| Formula | Case | Theory | Remark | Result |
|---|---|---|---|---|
| non-crystalline Ga-Zn oxide of metal composition Ga:Zn = 2:1 | O atom (bonded to 3 Ga; to 3 Ga and 1 Zn without the defect; 2.04 Å from the defect) at interstitial H (charge +1; as a hydroxyl; nearest metals Ga at 2.3 Å, Zn at 2.5 Å, Zn at 2.5 Å, Ga at 2.9 Å and Ga at 3.1 Å) | LAK on r²SCAN geometries | such values missed their lab check; a learned potential made the glass | NQCC C_Q for ¹⁷O 4.28 MHz |
| non-crystalline In-Zn oxide of metal composition In:Zn = 2:1 | O atom (bonded to 3 In and 1 Zn; to 2 In and 1 Zn without the defect; 3.00 Å from the defect) at an O vacancy holding one H (charge -1; as H on metal; the missing O was bonded to 3 In; nearest metals In at 1.9 Å, In at 2.0 Å, In at 2.7 Å, Zn at 3.0 Å and Zn at 3.1 Å) | HSE06 on r²SCAN geometries | such values missed their lab check; a learned potential made the glass; it may ionize in a larger cell; metals trap two of the electrons, and in HSE06 such forms are almost never as stable as charge +1 | NQCC C_Q for ¹⁷O 3.33 MHz |
| non-crystalline In-Zn oxide of metal composition In:Zn = 5:1 | O atom (bonded to 1 In and 2 Zn; 2.88 Å from the defect) at interstitial H (charge -1; as H on metal; nearest metals Zn at 1.7 Å, In at 2.2 Å, In at 2.4 Å, Zn at 3.1 Å and In at 3.1 Å) | HSE06 on r²SCAN geometries | such values missed their lab check; a learned potential made the glass; usually not the lowest form at this charge; includes a lasting rearrangement of the glass | NQCC C_Q for ¹⁷O 5.24 MHz |
| amorphous oxide with a metal composition of In:Ga:Zn = 1:4:1 | O atom (bonded to 1 In and 2 Ga; 3.03 Å from the defect) at an O vacancy (charge 0; the missing O was bonded to 3 Ga; nearest metals Ga at 1.4 Å, Ga at 1.7 Å, Ga at 2.4 Å, Ga at 3.5 Å and In at 3.6 Å) | LAK on r²SCAN geometries | such values missed their lab check; a learned potential made the glass | NQCC C_Q for ¹⁷O 4.88 MHz |
| non-crystalline Ga-Zn oxide of metal composition Ga:Zn = 1:2 | O atom (bonded to 1 Ga and 3 Zn; 2.26 Å from the defect) at an O vacancy (charge +2; the missing O was bonded to 1 Ga and 2 Zn; nearest metals Zn at 1.7 Å, Ga at 2.6 Å, Zn at 3.1 Å, Zn at 3.2 Å and Ga at 3.3 Å) | HSE06 on r²SCAN geometries | such values missed their lab check; a learned potential made the glass; the sign means little, as η is near 1 | NQCC C_Q for ¹⁷O 1.19 MHz |
| amorphous oxide with a metal composition of In:Ga:Zn = 4:1:1 | O atom (of a hydroxyl; neighbours In at 2.21 Å (which has 5 O), In at 2.39 Å (5 O), In at 2.41 Å (5 O); H at 0.968 Å; 0.97 Å from the defect) at interstitial H (charge -1; as a hydroxyl; nearest metals In at 2.6 Å, In at 2.7 Å, In at 2.7 Å, In at 2.7 Å and In at 2.7 Å) | HSE06 on r²SCAN geometries | such values missed their lab check; a learned potential made the glass; the structure isn't a minimum in HSE06; it may ionize in a larger cell; metals trap two of the electrons, and in HSE06 such forms are almost never as stable as charge +1 | NQCC C_Q for ¹⁷O -6.81 MHz; EFG asymmetry parameter η 0.59 |
| non-crystalline Ga-Zn oxide of metal composition Ga:Zn = 1:1 | O atom (bonded to 2 Ga and 1 Zn; 2.96 Å from the defect) at an O vacancy holding one H (charge -1; as H on metal; the missing O was bonded to 1 Ga and 3 Zn; nearest metals Ga at 1.8 Å, Zn at 2.6 Å, Zn at 2.6 Å, Zn at 2.7 Å and Ga at 2.8 Å) | r²SCAN | such values missed their lab check; a learned potential made the glass; metals trap two of the electrons; includes a lasting rearrangement of the glass | NQCC C_Q for ¹⁷O 5.96 MHz; EFG asymmetry parameter η 0.43 |
| amorphous oxide with a metal composition of In:Ga:Zn = 5:1:3 | O atom (bonded to 3 In and 1 Zn; 3.70 Å from the defect) at an O vacancy holding one H (charge -1; as H on metal; the missing O was bonded to 4 In; nearest metals In at 1.8 Å, In at 1.9 Å, In at 2.1 Å, In at 2.8 Å and Ga at 3.7 Å) | r²SCAN | such values missed their lab check; a learned potential made the glass; it may ionize in a larger cell; metals trap two of the electrons, and in HSE06 such forms are almost never as stable as charge +1 | NQCC C_Q for ¹⁷O -1.00 MHz; EFG asymmetry parameter η 0.76 |
| glassy Ga₂O₃ | O atom (bonded to 3 Ga; 3.68 Å from the defect) at interstitial H (charge +1; as a hydroxyl; nearest metals Ga at 2.3 Å, Ga at 2.4 Å, Ga at 2.4 Å, Ga at 2.5 Å and Ga at 2.9 Å) | r²SCAN | such values missed their lab check; a learned potential made the glass | NQCC C_Q for ¹⁷O 5.20 MHz; EFG asymmetry parameter η 0.61 |
| amorphous oxide with a metal composition of In:Ga:Zn = 3:1:2 | O atom (bonded to 2 In, 1 Ga and 1 Zn; to 1 In, 1 Ga and 1 Zn without the defect; 3.81 Å from the defect) at interstitial H (charge +1; as a hydroxyl; nearest metals Ga at 2.3 Å, In at 2.7 Å, In at 2.7 Å, In at 2.9 Å and In at 2.9 Å) | r²SCAN | such values missed their lab check; a learned potential made the glass; includes a lasting rearrangement of the glass | NQCC C_Q for ¹⁷O -3.01 MHz; EFG asymmetry parameter η 0.80 |
| amorphous In-Ga-Zn oxide (In:Ga:Zn = 2:1:3) | O atom (neighbours Ga at 1.87 Å (which has 4 O), Ga at 1.92 Å (4 O), Zn at 2.00 Å (4 O); 1.8 Å from the defect) at an O vacancy (charge +2; the missing O was bonded to 1 In, 1 Ga and 2 Zn; nearest metals Zn at 2.2 Å, Ga at 2.3 Å, Zn at 2.4 Å, In at 2.6 Å and Zn at 3.4 Å) | HSE06 on r²SCAN geometries | such values missed their lab check; a learned potential made the glass; the sign means little, as η is near 1 | NQCC C_Q for ¹⁷O 3.07 MHz; EFG asymmetry parameter η 0.85 |
| amorphous oxide with a metal composition of In:Ga:Zn = 2:1:2 | O atom (bonded to 3 In and 1 Zn; 2.71 Å from the defect) at two interstitial H from a split H2 (charge 0; as one H on metal and a hydroxyl; the metals nearest to either H are In at 1.9 Å, Zn at 2.4 Å, Zn at 2.4 Å, Zn at 2.5 Å and Zn at 2.5 Å) | LAK on r²SCAN geometries | such values missed their lab check; a learned potential made the glass | NQCC C_Q for ¹⁷O 2.81 MHz |